{"formula": "LiYPb", "sg": "F-43m", "xc": "r²SCAN", "formation enthalpy [eV/atom]": -0.50}
{"formula": "CaNiSiN", "sg": "P4/nmm", "xc": "r²SCAN", "formation enthalpy [eV/atom]": -1.01}